Calculated properties

When NaCu3TiSe4 (P-43m) is calculated with HSE06, the V/N is 22.9 Å³/atom.